DFT results

- Si₀.₁₂Te₀.₈₂Se₀.₀₆ glass: r²SCAN+rVV10 (remark: a learned potential made the glass; this method failed its lab check; its conductivities tend to be low) Allen–Feldman thermal conductivity κAF at T = 600 K 0.121 W/mK